We ran DFT-r2SCAN on an extra Zn atom in borosilicate glass with four B to 15 Si (charge 0, mean over cells) (remark: not checked against measurements; the glass is a bond-switching model) and found that its diffusion barrier for 10 Å of travel starting at the global-minimum site is 1.00 eV.